AuRu4Sc5 (P4/mmm), (101) facet, 9.4 Å film
functional: SOGGA
calculated electronic band gap: 0.00 eV

ordered Cs1.5K0.5AgSb (Pm), point defect V_Sb^{0} (9-fold site), 32-atom cell, from the pure elements
functional: DFT-LDA
remark: doubtful: it includes the strain energy of another functional's geometry
E_f: 2.70 eV

AgCu5 (Amm2), (110) surface, 6.7 Å film
functional: DFT (r2SCAN)
work function Φ: 4.30 eV

Au2RbAsS4 (I222), (100) facet, 9.3 Å film
functional: TPSS
remark: doubtful: it includes the strain energy of another functional's geometry
E_surf: 0.19 J m-2

ordered SrSe0.75Te0.25 (I4/mmm)
functional: DFT (PBEsol)
cell volume per atom: 31.4 Å³/atom

AgSc5SeS7 (R3m)
functional: N12
cell volume per atom: 21.5 Å³/atom

Co7Ti4Ge6 (Im-3m), point defect V_Co^{0} (4-fold site), 34-atom cell, from the pure elements
functional: hybrid DFT (HSE06)
remark: doubtful: it includes the strain energy of another functional's geometry
E_f: 1.11 eV

SnPdAuAg (F-43m)
functional: r2SCAN+rVV10
E_f: -0.21 eV per atom